Crystal	Symmetry	Case	Theory	Result
Sn3SiGe4	P3m1	-	DFT (r2SCAN)	formation energy 0.08 eV/atom
W3MoGeSi7	Cm	under biaxial strain of +1.2% in the (001) plane	DFT (r2SCAN)	volume 13.9 Å³/atom